HSE06 gives a neutral Hf monovacancy (next to 3 Ge and 10 Hf) in Hf3Ge (P1) (32-atom cell) a near-Fermi-level density of states (DOS, window half-width ≈ 0.4 eV) of 0.636 states/eV per atom.

rVV10 predicts that HfTa2WC4 (Cm) has a near-Fermi-level density of states (DOS, window half-width ≈ 0.4 eV) of 0.322 states/eV per atom.

LAK gives Pb10TeSSe8 (P-1) (remark: doubtful) an effective mass of electrons of 0.18 m0.

r2SCAN gives a (1 0 0)-oriented USi2 surface (I41/amd) (5.8 Å film) a surface energy σ of 1.79 J m-2.

TM gives a sheet of HfTaS3Se (Pm) (3 layers) (remark: doubtful) an electron work function of 5.15 eV.

HSE06 predicts that neutral antisite Zn on the Ni sublattice in ScNi2Zn (P4/mmm) (32-atom cell) has a near-Fermi-level density of states (DOS, window half-width ≈ 0.4 eV) of 0.291 states/eV per atom.

r2SCAN gives Ga2AlPSb2 (I-4m2) a unit-cell parameter a of 4.181 Å and a c lattice constant of 17.83 Å.

HSEsol predicts that a (1 1 0)-oriented Ag2Cu3Al8 surface (Cmmm) (6.8 Å film) has a theoretical bandgap energy of 0.00 eV.

r2SCAN predicts that a neutral S monovacancy in Cd3S2Se (Immm) (30-atom cell) has a mean radial shift ⟨Δr⟩ of the defect's first neighbours (negative if inward) of 0.181 Å and a maximum atomic displacement in the host lattice of 0.213 Å.

r²SCAN+D3(BJ) gives a (0 0 1)-oriented SrAgBi surface (P4/nmm) (15.0 Å film) an electron work function of 2.41 eV.

r2SCAN predicts that neutral antisite Co on the Ti sublattice in TiCoSi (P4/nmm) (24-atom cell, from the pure elements) has a defect formation energy of 2.00 eV.

PBEsol predicts that Mn2CoGa (F-43m) (remark: doubtful) has a near-Fermi-level density of states (DOS, window half-width ≈ 0.4 eV) of 0.525 states/eV per atom, a spin polarisation near the Fermi level of 55.86 % and a largest single-site spin moment (m_max) of 2.585 μ_B.